When the (1 0 0) surface of Ca$_{4}$SiN$_{4}$ (P2$_{1}$/c) (Ca-terminated, with N beneath) is calculated with r²SCAN, the shift of the outer Ca atoms toward the vacuum, relative to the slab midplane is 0.01 angstrom. We ran r2SCAN+rVV10 on the (100) surface of TaS3 (C2/m) (ending in 2 S over 2 S and 2 S) and found that its shift of the outer S atoms toward the vacuum, relative to the slab midplane is 0.01 angstrom. When the (2 1 0) surface of cobalt antimony sulfide (P2$_{1}$3) (Co-terminated, with Sb$_{2}$S$_{2}$ beneath) is calculated with r²SCAN, the shift of the outer Co atoms toward the vacuum, relative to the slab midplane is -1.28 angstrom. When the (1 0 1) surface of Ca$_{7}$NbSi$_{2}$N$_{9}$ (P2$_{1}$/m) (N-terminated, with Ca beneath) is calculated with r²SCAN, the shift of the outer N atoms toward the vacuum, relative to the slab midplane is -0.15 angstrom. When the (13-1) surface of C14H8AgN5 (C2/c) (ending in NH over H, H, NH and 2 H) is calculated with r2SCAN+rVV10, the shift of the outer H atoms toward the vacuum, relative to the slab midplane is 0.21 angstrom and the shift of the outer N atoms toward the vacuum, relative to the slab midplane is 0.08 angstrom. When the (2 1 1) surface of tantalum (Im-3m) (terminated by half a layer of Ta, with Ta beneath) is calculated with r²SCAN, the shift of the outer Ta atoms toward the vacuum, relative to the slab midplane is -0.27 angstrom. When the (1 0 0) surface of LaPd$_{2}$Ge (Pnma) (La-terminated, with Ge beneath) is calculated with r²SCAN, the shift of the outer La atoms toward the vacuum, relative to the slab midplane is -0.19 angstrom. When the (1 1 0) surface of Bi$_{12}$NiO$_{20}$ (I23) (terminated by half a layer of Bi, with 3 O beneath) is calculated with r²SCAN, the shift of the outer Bi atoms toward the vacuum, relative to the slab midplane is -0.28 angstrom.